PET-OMat-S (machine-learned potential) gives ZnSiN2 (P3m1) (+1.5% biaxial strain in the (0001) plane) an energy difference ΔE with respect to the unstrained lattice of 5.402 meV atom⁻¹ and a half-trace of the in-plane stress tensor (compression negative) of 5.274 GPa.
MACE-MPA-0 (machine-learned potential) predicts that ordered Hf₀.₅Zr₀.₅O₂ (R3̄m) (at 6 GPa) has a lowest q = 0 optical phonon frequency ν_opt (minus sign if imaginary) of 101.1 1/cm.
DFT (PBE) gives Fe₇Co₄Ni₃ (P4/mmm) (-1% uniaxial strain along [001]) an average strain perpendicular to the loading direction of 0.500 %.
DFT (PBE) gives In2GaSb3 (C2221) an energy relative to the ordered I4̄m2 structure of -5.926 meV atom⁻¹.
DFT (PBE) predicts that Cd₂Be₃S₄Te (R3m) has a ΔE_f of -0.56 eV/atom.
DFT (PBE) gives Sc2AgTiN4 (P-6m2) (-1.5% biaxial strain in the (0001) plane, other dimensions held) an average DOS within approximately ±0.2 eV of the Fermi level of 0.166 states/eV per atom, an energy difference ΔE with respect to the unstrained lattice of 7.605 meV atom⁻¹ and a half-trace of the in-plane stress tensor (compression negative) of -6.213 GPa.
r2SCAN meta-GGA gives TaW₂Mo₂C₅ (P6̄m2) (P-6m2 order with 13% unlike pairs) (remark: doubtful: it includes the strain energy of another functional's geometry) an energy relative to the P3m1 ordering with 20% unlike pairs of -0.354 meV atom⁻¹.
EAM (force field) predicts that Pt₂NiCu₃ (Cm) (remark: without LO-TO splitting) has a highest Γ-point phonon frequency of 265 1/cm.
HSE06 hybrid DFT gives a sheet of SnO (+0.5% biaxial strain in its plane) an IP of 5.96 eV.
WC predicts that NiB (Cmcm) (-0.75% uniaxial strain along [001]) has an average DOS within approximately ±0.2 eV of the Fermi level of 0.281 states/eV per atom and a mean Fermi speed of 4.748 10⁵ m/s.
PBE+D3(BJ)+U gives CaCu₂O₂ (I4₁/amd) (-0.8% uniaxial strain along [110]) a calculated energy gap of 2.18 eV.
vdW-DF-C09 predicts that AgTaO3 (R3c) has a ΔE_f of -2.22 eV/atom.
optB88-vdW gives LiH₂N (P4₂/ncm) an effective mass of electrons of 0.51 m_0.
DFT (PBEsol) predicts that Ca₆SnGeO₂ (P4/mmm) (+2.4% biaxial strain in the (001) plane) has a calculated energy gap of 0.00 eV.
DFT-LDA gives InGaY2N4 (Pm) a mean atomic volume of 15.2 Å3/atom.
DFT (PBE) predicts that antifluorite lithium telluride has a calculated energy gap of 2.51 eV.